Computed values

HSE12s+SOC gives the (110) surface of K5AuCl4 in C2/m (12.6 Å film) an E$_{vac}$ − E$_{VBM}$ of 5.26 eV.

PBEsol gives ZrRhIn intermetallic in Amm2, No. 38 a cell volume per atom of 18.2 Å^3/atom.

PBEsol predicts that CrFe$_{8}$Ge$_{3}$ (chromium iron germanide) in C2, No. 5 (far pair) (remark: doubtful: the cell, or its vacuum, may be too small for this result) has a binding energy E$_{b}$ of the defect pair (negative for attraction) of 0.035 eV.

r2SCAN+rVV10 predicts that K$_{2}$BC$_{3}$N$_{3}$ in Fdd2, No. 43 has a ΔE$_{f}$ of -0.33 eV atom⁻¹.

r2SCAN0 gives arsenic on the phosphorus site in CaAuP (calcium gold phosphide) in P6$_{3}$/mmc, No. 194 (1 in 8) a calculated largest eigenvalue gap in the neighborhood of the Fermi level of 0.436 eV and a calculated E$_{LUMO}$ − E$_{HOMO}$ of 0.436 eV.

r²SCAN gives Sc4NiCu2Ga in R-3m a cell volume per atom of 17.0 Å^3/atom.

PET-OMAD-S (machine-learned potential) gives Zr2RuRh in Amm2 a ΔE$_{f}$ of -0.67 eV atom⁻¹.

r2SCAN+rVV10 predicts that Sn substituting for Ga (next to 8 Ga and 4 Mn) in Mn2Ga3 in P4/m (1 in 18) has a density of states within about 0.4 eV of the Fermi energy of 0.448 states/eV per atom, a spin polarization near the Fermi level of -10.96 % and a max. atomic spin moment m$_{s}$ of 3.401 Bohr magnetons.

r²SCAN gives the (11-20) facet of CaPtGa intermetallic in P-6m2, No. 187 (10.7 Å film) a workfunction of 3.62 eV.

HSEsol gives a neutral N interstitial in Sr3LaFe4O12 in Im-3m (40-atom cell) a max. atomic spin moment m$_{s}$ of 3.988 Bohr magnetons.

r2SCAN+rVV10 predicts that Cr$_{5}$Fe$_{3}$ intermetallic in Cmmm, No. 65 has a cell volume per atom of 11.3 Å^3/atom.

rev-vdW-DF2 gives the (11-20) surface of TiAuAl in P-6m2 (8.7 Å film) (remark: doubtful: it includes the strain energy of another functional's geometry) a surface energy per unit area of 1.87 J m-2.